- K2La4Al3Ta2WO18 [P-3]: HSE06 hybrid DFT total magnetic moment per atom 0.00 μ_B/atom
- zirconyl oxalate [#15]: HSE06+D3 total magnetic moment per atom 0.00 μ_B/atom
- Ni₂Mn₃O₈ [#31]: r2SCAN meta-GGA total magnetic moment per atom 0.38 μ_B/atom
- Sr2TiTaO6 [P21/c]: r²SCAN+U total magnetic moment per atom 0.00 μ_B/atom